Calculated properties

[r2SCAN+rVV10] Sr5Bi3 in P63/mcm, no. 193: volume per atom = 37.9 A^3/atom
[r²SCAN] Ti4Cu2In5 in P2/m, no. 10: volume per atom = 18.3 A^3/atom